Simulation summary

NH3-assisted Zr-O hydrolysis step in aqueous etching of ZrO2 (modeled by the Zr(OH)3-OZr(OH)3 cluster), 1 M etchant, +3 explicit H2O, hydrolytic cleavage | r2SCAN-D4/SMD//B3LYP-D4 (remark: this method missed its lab check; rough, as its top isn't a saddle; the metal has fewer neighbors than in many solids, so may react far more easily than its film; the metal may hold too few waters; ωB97M-V's barriers on metals are below measured ones; forms with a further bridge, which can be much lower, were left out) | Gibbs free energy of activation ΔG‡ at 25 °C for the greatest climb from the reactants or any previously reached minimum: 38.4 kJ/mol | log₁₀(k_TST/s⁻¹) per bond (25 °C, [etchant] = 1 M): 6.1
formation of 2 OH* from H2O* and O* on the Si-terminated (110) facet of Mo3Si | optB88-vdW//rev-vdW-DF2 (remark: not checked against measurements) | ΔE of reaction with adsorbates at infinite separation: -0.35 eV
LiCu2Ge in Fm-3m, r2SCAN-relaxed structure | r2SCAN with spin–orbit coupling | ρ₀λ figure of merit in the constant-mean-free-path approximation: 9.36 ×10⁻¹⁶ Ω m²
Ni/Si-terminated NiSi(010) with one Ni atom 5.0 Å below the surface replaced by Al, axis convention b < a < c | RPBE on rescaled rev-vdW-DF2 geometries (remark: the same calculation in rev-vdW-DF2 missed its lab check on pure metals) | substitution energy of Al for Ni relative to solid Al and ferromagnetic bulk Ni: 1.89 eV
beta-Si3N4 in P63/m, Os_Si, net spin moment: 2 μB for charge +2, 1 μB for charge +1 | HSE06 (remark: the spin is unsure; such values missed their lab check) | PL FWHM (0 K, electron capture, initial charge +2): 0.52 eV
CH3O on the (110) surface of molybdenum precovered with 10.7 fluorine atoms per nm², A = 1.12 nm² | rev-vdW-DF2 (remark: the layer has a lower arrangement that the search missed) | adsorbate net charge from Bader charge analysis: -0.47 e | adsorption-induced work function change: -0.38 eV | highest adsorbate normal-mode frequency (harmonic approximation): 3088 1/cm
gas-phase reaction Ti(MeCp)(OiPr)3 → Ti(MeCp)(OiPr)2 + OiPr | a collision-limit estimate on r2SCAN-D4//PBE0-D3(BJ) (remark: not checked against measurements) | log10 of the upper-bound first-order rate constant (s⁻¹) in the high-pressure limit at 200 °C: -20.8 | log10 of the upper-bound first-order rate constant (s⁻¹) in the high-pressure limit at 300 °C: -13.6 | log10 of the upper-bound first-order rate constant (s⁻¹) in the high-pressure limit at 400 °C: -8.6
low-density non-crystalline InGaZnO4 (mass density 5.24 g/cm³), Zn atom (bonded to 4 O; 3.37 Å from the defect) at an O vacancy (charge 0; the missing O was bonded to 1 In, 1 Ga and 1 Zn; nearest metals Ga at 1.5 Å, In at 1.9 Å, Zn at 3.0 Å, Zn at 3.4 Å and Zn at 3.7 Å) | HSE06 on r2SCAN geometries (remark: such values missed their lab check; a learned potential made the glass) | QCC C_Q for Zn-67: -16.1 MHz
Hf-site Zn near the a-HfO2/a-In3GaZn2O8 interface, z = 5.8 Å into a-HfO2 (z = 0 at interface 2), bonding neighbors: 6 O | HISS (remark: one site in one model; the same calculation in HSE06 missed its lab check) | thermodynamic charge-state transition energy (0/-2) measured from the valence band top of amorphous In3GaZn2O8: 1.76 eV
H interstitial in amorphous In-Ga-O (In:Ga = 1:5), 180-atom model no. 6 | DD-PBE0 (remark: a learned potential made the glass; the activation energy is too high, to judge by measurements) | long-range migration barrier from the lowest-energy site, charge state +1: 1.65 eV
one Re atom on free-standing pristine monolayer 1H-MoTe2, where it lands, in a periodic sheet of 63 atoms | r2SCAN+rVV10 | HOMO energy relative to the vacuum level on the atom's side: -4.66 eV | E_LUMO − E_vac (atom side): -3.98 eV
SiH3SiH* → SiH3* + SiH* on Si-terminated RhSi(011) (MnP-type, b < a < c) | optB88-vdW//rev-vdW-DF2 (remark: not checked against measurements) | ΔE of reaction with adsorbates at infinite separation: -0.39 eV